{"compound": "Ti-doped orthorhombic Pbcn Hf₀.₅Zr₀.₅O₂ with 6.25% of cation sites doped", "system": "coherent with the (001) plane of the polar phase at 0% biaxial strain, in its own most stable orientation, one SQS supercell (Hf₁₅Zr₁₅Ti₂O₆₄)", "method": "r²SCAN", "remark": "not checked against measurements", "pseudocubic lattice parameter, shortest axis [Å]": 5.031, "second-longest pseudocubic lattice parameter [Å]": 5.265, "longest pseudocubic lattice parameter [Å]": 5.614}
{"compound": "P42/nmc tetragonal Hf₀.₅Zr₀.₅O₂, Ca on 6.25% of cation sites, compensating O vacancies on 3.12% of O sites", "system": "coherent with the (001) plane of the polar phase at -2% biaxial strain, in its own most stable orientation, one SQS supercell (Hf₁₅Zr₁₅Ca₂O₆₂)", "method": "r2SCAN+rVV10", "remark": "not checked against measurements; the tetragonal cell is distorted, and is tetragonal only on average", "pseudocubic lattice parameter, shortest axis [Å]": 4.944, "second-longest pseudocubic lattice parameter [Å]": 5.152, "longest pseudocubic lattice parameter [Å]": 5.191}
{"compound": "antipolar o-HfO₂ (Pbca) with uncompensated V_O on 6.25% of O sites", "system": "supercell of Hf₃₂O₆₀, σ_ij = 0 for all components", "method": "r2SCAN+rVV10", "remark": "not checked against measurements", "pseudocubic lattice parameter, shortest axis [Å]": 4.985, "second-longest pseudocubic lattice parameter [Å]": 5.004, "longest pseudocubic lattice parameter [Å]": 5.226}
{"compound": "P42/nmc tetragonal ZrO₂, Gd on 6.25% of cation sites, compensating O vacancies on 1.56% of O sites", "system": "coherent with the (111) plane of the polar phase at +2% biaxial strain, in its own most stable orientation, one SQS supercell (Zr₃₀Gd₂O₆₃)", "method": "DFT-LDA", "remark": "not checked against measurements; the tetragonal cell is distorted, and is tetragonal only on average", "pseudocubic lattice parameter, shortest axis [Å]": 5.096, "second-longest pseudocubic lattice parameter [Å]": 5.103, "longest pseudocubic lattice parameter [Å]": 5.158}
{"compound": "Sc-Mo co-doped m-ZrO₂ (P21/c), 6.25 cat% Sc and 3.12 cat% Mo", "system": "zero stress, one Zr₂₉Sc₂MoO₆₄ special quasirandom structure (SQS)", "method": "r²SCAN", "remark": "not checked against measurements", "pseudocubic lattice parameter, shortest axis [Å]": 5.143, "second-longest pseudocubic lattice parameter [Å]": 5.212, "longest pseudocubic lattice parameter [Å]": 5.326}
{"compound": "antipolar Pbca-Hf₀.₅Zr₀.₅O₂ with 12.5% of the host cations replaced by yttrium and 12.5% by niobium", "system": "zero stress, one Hf₁₂Zr₁₂Y₄Nb₄O₆₄ special quasirandom structure (SQS)", "method": "GGA-PBEsol", "remark": "not checked against measurements", "pseudocubic lattice parameter, shortest axis [Å]": 5.022, "second-longest pseudocubic lattice parameter [Å]": 5.079, "longest pseudocubic lattice parameter [Å]": 5.241}
{"compound": "HfO₂ in the polar orthorhombic Pca2_1 phase", "system": "ε_xx = ε_yy = -2% referred to the polar phase's (111) plane, this phase's own lowest-energy orientation", "method": "DFT-LDA", "remark": "not checked against measurements", "pseudocubic lattice parameter, shortest axis [Å]": 4.941, "second-longest pseudocubic lattice parameter [Å]": 4.965, "longest pseudocubic lattice parameter [Å]": 5.136}
{"compound": "Ti-doped orthorhombic Pbcn Hf₀.₅Zr₀.₅O₂ with 6.25% of cation sites doped", "system": "zero stress, one Hf₁₅Zr₁₅Ti₂O₆₄ special quasirandom structure (SQS)", "method": "r2SCAN+rVV10", "remark": "not checked against measurements", "pseudocubic lattice parameter, shortest axis [Å]": 4.933, "second-longest pseudocubic lattice parameter [Å]": 5.178, "longest pseudocubic lattice parameter [Å]": 5.664}
{"compound": "non-polar orthorhombic HfO₂ (space group Pbcn) co-doped with 3.12 cat.% Sc and 3.12 cat.% Nb", "system": "zero stress, one Hf₃₀ScNbO₆₄ special quasirandom structure (SQS)", "method": "r²SCAN", "remark": "not checked against measurements", "pseudocubic lattice parameter, shortest axis [Å]": 4.899, "second-longest pseudocubic lattice parameter [Å]": 5.216, "longest pseudocubic lattice parameter [Å]": 5.736}
{"compound": "P42/nmc tetragonal Hf₀.₅Zr₀.₅O₂, Al on 6.25% of cation sites, compensating O vacancies on 1.56% of O sites", "system": "coherent with the (111) plane of the polar phase at 0% biaxial strain, in its own most stable orientation, one SQS supercell (Hf₁₅Zr₁₅Al₂O₆₃)", "method": "r2SCAN+rVV10", "remark": "not checked against measurements; the tetragonal cell is distorted, and is tetragonal only on average", "pseudocubic lattice parameter, shortest axis [Å]": 5.066, "second-longest pseudocubic lattice parameter [Å]": 5.076, "longest pseudocubic lattice parameter [Å]": 5.198}
{"compound": "sub-stoichiometric tetragonal ZrO₂ (P42/nmc) with 1.56% uncompensated vacancies on O sites", "system": "coherent with the polar phase's (111) plane at -2% biaxial strain, in its own energetically preferred orientation, Zr₃₂O₆₃ simulation cell", "method": "r2SCAN+rVV10", "remark": "not checked against measurements", "pseudocubic lattice parameter, shortest axis [Å]": 5.061, "second-longest pseudocubic lattice parameter [Å]": 5.063, "longest pseudocubic lattice parameter [Å]": 5.204}
{"compound": "P42/nmc tetragonal ZrO₂, Lu on 6.25% of cation sites, compensating O vacancies on 1.56% of O sites", "system": "coherent with the (111) plane of the polar phase at +2% biaxial strain, in its own most stable orientation, one SQS supercell (Zr₃₀Lu₂O₆₃)", "method": "r2SCAN+rVV10", "remark": "not checked against measurements; the tetragonal cell is distorted, and is tetragonal only on average", "pseudocubic lattice parameter, shortest axis [Å]": 5.123, "second-longest pseudocubic lattice parameter [Å]": 5.133, "longest pseudocubic lattice parameter [Å]": 5.237}